DFT (r2SCAN) run on SnGeP2 (I-42d) finished: calculated electronic band gap = 0.00 eV
PET-OMat-S (machine-learned potential) run on Al2Ni8P (Immm, No. 71) finished: lowest zone-center optical phonon frequency (negative if imaginary) = 77.56 cm^-1
SevenNet-0 (machine-learned potential) run on Al4Ir2Mn (R-3m, No. 166) finished: lowest zone-center optical phonon frequency (negative if imaginary) = 78.68 cm^-1
hybrid DFT (HSE06) run on Ni8W (I4/mmm, No. 139) finished: DOS within ~0.2 eV of EF = 0.552 states/eV per atom
DFT (PBEsol) run on Sn2CrTe2F2 (P-4m2) (remark: not the ground state) finished: V/N = 22.3 A^3/atom
r2SCAN+D3(BJ) run on Nb2WTaS8 (P3m1, No. 156) finished: DOS within ~0.4 eV of EF = 0.501 states/eV per atom, shear modulus (VRH average) = 30.71 GPa, Hill Young's modulus EH = 78.17 GPa, elastic tensor component C11 = 206.0 GPa, elastic tensor component C12 = 69.57 GPa, elastic tensor component C13 = 8.39 GPa
DFT (r2SCAN) run on Pd5Re (Cmmm, No. 65), -2.4% biaxial strain in the (001) plane finished: calculated electronic band gap = 0.00 eV
SevenNet-l3i5 (machine-learned potential) run on VNiGe (P-62m) finished: Debye temperature (elastic) = 360.3 K
DFT (PBEsol) run on Ag2SnSSe2 (Cmc21) finished: V/N = 25.7 A^3/atom
r2SCAN+rVV10 run on TiMoSe3Te (Cm, No. 8), on the lattice of HfTiSe3Te finished: DOS within ~0.2 eV of EF = 0.806 states/eV per atom
AM05 run on RePbF6 (R-3m, No. 166) finished: magnetization M = 0.38 μB/atom
rMS-RPBEl run on Ba2Y2Sn2O (I4/mmm) finished: enthalpy of formation = -1.40 eV per atom
DFT (LDA) run on Cs2CdSnTeSe3 (Cmc21) finished: calculated electronic band gap = 1.51 eV
PET-MAD-S 1.6 (machine-learned potential) run on beta-KrF2 (remark: doubtful: it includes the strain energy of another functional's geometry) finished: enthalpy of formation = -0.06 eV per atom; vs measured: KrF2 (solid): formation enthalpy 18.8 kJ/mol (298 K)
DFT (PBEsol) run on ordered Al0.5Ga0.5 (R-3m, No. 166), -1.5% biaxial strain in the (0001) plane finished: DOS within ~0.2 eV of EF = 0.402 states/eV per atom, Fermi-surface average of vF = 13.94 10⁵ m/s
DFT (LDA) run on WV2Si6 (C222, No. 21), +2% uniaxial strain along [001], other dimensions held finished: DOS within ~0.2 eV of EF = 0.514 states/eV per atom
MEAM (force field) run on PdAl2 (Fm-3m), at 8 GPa finished: V/N = 14.7 A^3/atom
MACE-MPA-0 (machine-learned potential) run on In2HgO4 (Fd-3m, No. 227) finished: bulk modulus K = 109 GPa
DFT (PBEsol) run on Al3PtY4 (Pmm2, No. 25), -1.5% biaxial strain in the (010) plane finished: DOS within ~0.2 eV of EF = 0.846 states/eV per atom, strain energy per atom = 4.015 meV atom⁻¹, avg. in-plane stress (+ = tension) = -1.842 GPa
DFT (PBEsol) run on Cs2CrClBr5 (I4mm), +1.2% biaxial strain in the (001) plane finished: magnetization M = 0.23 μB/atom
r2SCAN+SOC run on Bi2Ge3S3Te3 (R3m, No. 160) (remark: doubtful: it includes the strain energy of another functional's geometry) finished: enthalpy of formation = -0.08 eV per atom
DFT (r2SCAN) run on InS, 2D slab finished: calculated smallest direct gap = 2.311 eV
SevenNet-l3i5 (machine-learned potential) run on Sc2Sr4C (I41/amd, No. 141) finished: shear modulus (VRH average) = 13.73 GPa, Hill Young's modulus EH = 35.18 GPa, elastic tensor component C11 = 46.19 GPa, elastic tensor component C12 = 17.85 GPa, elastic tensor component C13 = 19.54 GPa, elastic tensor component C33 = 35.62 GPa
DFT (LDA) run on SnAgAs (R-3m, No. 166) finished: DOS within ~0.2 eV of EF = 0.311 states/eV per atom